Computed values

At the HSE06 level, orthorhombic Zr2PtAl3 (space group Cmmm, No. 65) shows a Debye temperature from elastic wave velocities of 407.9 K. At the GGA-PBEsol level, CoInSi (space group P21/m) shows a Debye temperature from elastic wave velocities of 383.3 K. At the GGA-PBEsol level, triclinic Ba4Y3BiO10 (space group P1, No. 1) shows a Debye temperature from elastic wave velocities of 224.7 K. At the GGA-PBEsol level, orthorhombic BiAsO4 (bismuth arsenate) (space group Pbcn, No. 60) shows a Debye temperature from elastic wave velocities of 357.1 K. At the HSE06 level, monoclinic TiTa4Mo (space group C2/m, No. 12) shows a Debye temperature from elastic wave velocities of 299.6 K. At the HSE06 level, trigonal Cu2Au7 (space group P-31m, No. 162) shows a Debye temperature from elastic wave velocities of 141.3 K. According to GGA-PBEsol, rhombohedral Na2ZnSnCl6 (space group R3, No. 146) has a Debye temperature from elastic wave velocities of 202.4 K. According to GGA-PBEsol, rhombohedral Zn2ScGa3O8 (space group R-3m, No. 166) has a Debye temperature from elastic wave velocities of 552.0 K. According to GGA-PBEsol, monoclinic Zn3AsClI2 (space group Pm, No. 6) has a Debye temperature from elastic wave velocities of 179.1 K. At the GGA-PBEsol level, LaAgPdIn (space group R3m) shows a Debye temperature from elastic wave velocities of 203.9 K. According to GGA-PBEsol, SrInP (space group P3m1) has a Debye temperature from elastic wave velocities of 257.4 K. According to GGA-PBEsol, tetragonal Y2SiSe (space group P4/mmm, No. 123) has a Debye temperature from elastic wave velocities of 350.5 K. At the GGA-PBEsol level, Ba2MgS2I2 (space group I4/mmm) shows a Debye temperature from elastic wave velocities of 216.5 K. At the GGA-PBEsol level, monoclinic CaZrP2O8 (space group C2/m, No. 12) shows a Debye temperature from elastic wave velocities of 508.4 K. According to GGA-PBEsol, tetragonal Si13C (space group I-4m2, No. 119) has a Debye temperature from elastic wave velocities of 634.8 K. At the GGA-PBEsol level, tetragonal Ti2NbIn (space group P4/mmm, No. 123) shows a Debye temperature from elastic wave velocities of 354.2 K. According to GGA-PBEsol, tetragonal Ta2NbIr (space group P4/mmm, No. 123) has a Debye temperature from elastic wave velocities of 311.2 K. At the GGA-PBEsol level, orthorhombic TiMoCSi (space group Pmm2, No. 25) shows a Debye temperature from elastic wave velocities of 523.0 K. At the GGA-PBEsol level, tetragonal Zr2TiAu (space group P4/mmm, No. 123) shows a Debye temperature from elastic wave velocities of 265.2 K. At the GGA-PBEsol level, hexagonal TiLi2 (space group P6/mmm, No. 191) shows a Debye temperature from elastic wave velocities of 393.6 K. At the GGA-PBEsol level, trigonal MgCa2F6 (space group P-31m, No. 162) shows a Debye temperature from elastic wave velocities of 485.6 K. According to GGA-PBEsol, monoclinic Sc6SbAs2Se3 (space group C2/m, No. 12) has a Debye temperature from elastic wave velocities of 384.5 K. According to GGA-PBEsol, orthorhombic Zr2Ru3GeSi3 (space group Amm2, No. 38) has a Debye temperature from elastic wave velocities of 382.5 K. At the LDA level, tetragonal K2AgF5 (space group P4/mmm, No. 123) shows a Debye temperature from elastic wave velocities of 209.7 K. At the GGA-PBEsol level, WRu2Ga (space group P4/mmm) shows a Debye temperature from elastic wave velocities of 403.1 K. According to GGA-PBEsol, tetragonal Au2CuAl (space group P4/mmm, No. 123) has a Debye temperature from elastic wave velocities of 204.1 K. At the GGA-PBEsol level, trigonal BaMg2S3 (space group P-3m1, No. 164) shows a Debye temperature from elastic wave velocities of 364.1 K. According to GGA-PBEsol, orthorhombic Pb3ZnSSe3 (space group Amm2, No. 38) has a Debye temperature from elastic wave velocities of 170.5 K. At the MACE-MPA-0+D3(BJ) (machine-learned potential) level, CsZnCdBO3Cl2 (space group R3) shows a Debye temperature from elastic wave velocities of 214.9 K. At the GGA-PBEsol level, CaS2 (space group I4/mcm) shows a Debye temperature from elastic wave velocities of 445.0 K. At the GGA-PBEsol level, cubic La2CuGe (space group Fm-3m, No. 225) shows a Debye temperature from elastic wave velocities of 190.1 K. At the r²SCAN level, monoclinic LuScAl4S8 (space group C2/m, No. 12) shows a Debye temperature from elastic wave velocities of 370.1 K.